compound & space group & case & theory & remark & result & lab value \\
\hline
thermal ALD of Mo5Si3 on Si-terminated Mo5Si3(110) from MoBr4, then SiH3N(CH3)2 & - & doses: 10 Pa for 2 s then 100 Pa for 10 s, with 5 s purges & a mean-field microkinetic model on rev-vdW-DF2 (worse than guessing on published processes) & this model missed its lab check; growth from the precursor alone may be false; some by-products' volatility is assumed; no growth of Mo5Si3, with solid C favoured; that may be false, as this functional puts deposition too far uphill & net areal density of Mo atoms added per cycle at 100 °C 0.00 atoms/nm²; net areal density of Si atoms added per cycle at 100 °C 0.00 atoms/nm²; net areal density of Mo atoms added per cycle at 200 °C 0.00 atoms/nm²; net areal density of Si atoms added per cycle at 200 °C 0.00 atoms/nm² & - \\
cobalt silicide (CoSi₂) & Fm-3m & In diffusing by the vacancy mechanism, on Si's site, paired with a vacancy of Si, rich limits set by the pure elements or spontaneous vacancies, ignoring other compounds & RPBE on r2SCAN geometries & the same calculation in r2SCAN missed its lab check; may not be converged with the cell's size; diffusion in real samples may be far faster & activation energy for diffusion including vacancy formation in the cobalt-rich limit 2.35 eV; activation energy for diffusion including vacancy formation in the silicon-rich limit 2.97 eV & - \\
the reaction CH3CHCH3* → CH3CCH3* + H* on Al/Cu-terminated η2-CuAl(001) (axes b < c < a) & - & - & rev-vdW-DF2 & this method missed its lab check & E_TS − E_IS, with the adsorbed reactant as initial state 1.58 eV & - \\
the reaction CH3CH(CH3)OH* → CH3CH(CH3)O* + H* on Rh(111) precovered with 3.0 PF3 per nm² & - & 1.01 nm² cell & harmonic transition-state theory on rev-vdW-DF2 & this method missed its lab check on clean surfaces' barriers; may be too fast, as any rise to the separated fragments isn't counted & log10(k_f/s⁻¹) at 200 °C 5.6; log10(k_f/s⁻¹) at 300 °C 6.9; log10(k_f/s⁻¹) at 400 °C 7.8 & - \\
β-Ga₂O₃ & - & point defect Br(O), on the O site with 3 Ga neighbours at a mean 1.91 Å, net spin 1 μB at charge +2 and 0 μB at charge +1 & DD-r2SCAN & one charge is never the lowest (negative U) & (2+/+) defect level above the top of the valence band 0.92 eV; (2+/+) defect level below the bottom of the conduction band 4.62 eV & - \\
4H-SiC & - & Al(Si)–Hᵢ complex, on the quasi-cubic site of Si, net spin 1 μB at charge -1 and 0 μB at charge -2 & HISS & one charge is never the lowest (negative U); the pair isn't bound at some charges; such values missed their lab check & vertical emission energy for radiative electron capture at charge state -1 0.83 eV; optical ionization energy (vertical) for electron detrapping from charge -2 2.56 eV; vertical optical emission energy, defect to valence band, charge -2 before capture 1.12 eV; vertical hole photoionization energy of the defect in charge state -1 2.85 eV & - \\
1L SnSiSeTe (SnS-type, top Si/Se, bottom Sn/Te) & - & relaxed from a polar start & DFT-LDA & not checked against measurements; another form is lower than the polar one & VBM energy with the top-side vacuum level set to zero -4.716 eV; vacuum-aligned CBM (top-side vacuum reference) -4.204 eV & - \\
reaction Cu(P(CH3)3)(acac)* → Cu(P(CH3)3)* + acac* on Al-terminated θ-CuAl2(001) precovered with 15.9 Al per nm² & - & 1.83 nm² cell, acac: acetylacetonate & r2SCAN+rVV10//rev-vdW-DF2 & the same calculation in rev-vdW-DF2 missed its lab check on clean surfaces' barriers; the saddle has no imaginary mode on a rigid slab & apparent activation barrier, referenced to the gas-phase reactant -3.04 eV & - \\
tantalum nitride (TaN) & P-62m & ε-phase structure & r2SCAN meta-GGA & - & cell length a 5.201 Å; c 2.909 Å & a = 5.191, c = 2.906 Å (ε, hexagonal) \\
sapphire (Al₂O₃) & - & C(O)–Hf(Al) complex, charge 0, spin 1/2, about C1 symmetry, nucleus: Hf with 5 O at 1.99 to 2.15 Å and 1 C at 2.05 Å, part of the defect, 2.05 Å from the atom with the most spin & PBEsol on HSE06 geometries & - & N↑ − N↓ in the atom's Voronoi cell 0.069 electrons & - \\
tungsten substituting for gallium together with added hydrogen near the amorphous HfO₂/amorphous InGaZnO₄ interface & - & 1.4 Å into the amorphous InGaZnO4 from interface 1 & HSE06 hybrid DFT & one site in one model & net spin moment, q = +2 0.00 μ_B & - \\
reaction Si3H8* → SiH3SiH2* + SiH3* on Si-terminated MnP-type RhSi(011) (axes b < a < c) precovered with 10.1 F per nm² & - & 1.58 nm² cell & rev-vdW-DF2 & this method missed its lab check on clean surfaces' barriers; the surface itself rearranges; the layer rearranges into a lower form than its reference; the layer has a lower arrangement that the search missed; counts from the reactant's rearranged layer; the top may be too high, as its layer is in a higher form than the reactant's; may include a further rebuilding of the surface; only an estimate, as no saddle converged & E_TS − E_IS, with the adsorbed reactant as initial state 1.38 eV & - \\